DFT results

Within DFT (r2SCAN), Ca_Si in silicon carbodiimide nitride (Si2CN4) in Aea2 is found to have a unpaired electrons (charge -1) of 1 and a unpaired electrons (charge -2) of 0.0.

Fe_i in cubic cadmium(II) sulfide in F-43m was studied in DFT (r2SCAN) (remark: a lower state may be missing), where its unpaired electrons (charge +3) equals 5, its unpaired electrons (charge +2) equals 4, its unpaired electrons (charge +1) equals 3, its local moment on the Fe atom (charge +3, in its PAW sphere) equals 3.69 μB, its local moment on the Fe atom (charge +2, in its PAW sphere) equals 3.38 μB and its local moment on the Fe atom (charge +1, in its PAW sphere) equals 2.88 μB.

Rh_Al in Ga3AlP4 in P-43m (alloy with an ordered atomic arrangement) was studied in DFT (r2SCAN) (remark: the spin is unsure), where its unpaired electrons (charge +2) equals 0.0.

Within r2SCAN+rVV10, Pd on Al's site in In3AlAs4 in P-43m (an ordered alloy) (remark: the spin is unsure) is found to have a unpaired electrons (charge +2) of 1 and a local moment on the Pd atom (charge +2, in its PAW sphere) of 0.20 μB.

Be_Al in YAl3N4 in Cm (ordered alloy, Wyckoff position 2a, coordinated by 4 N at an average distance of 1.92 Å) was studied in DFT (r2SCAN) (remark: the spin is unsure), where its unpaired electrons (charge +2) equals 1, its unpaired electrons (charge +1) equals 0.0, its unpaired electrons (charge 0) equals 1 and its unpaired electrons (charge -1) equals 0.0.

Within r2SCAN+rVV10, Sr_Al in GaAlSb2 in P-4m2 (alloy with an ordered atomic arrangement) is found to have a unpaired electrons (charge 0) of 1, a unpaired electrons (charge -1) of 0.0 and a local moment on the Sr atom (charge 0, in its PAW sphere) of 0.03 μB.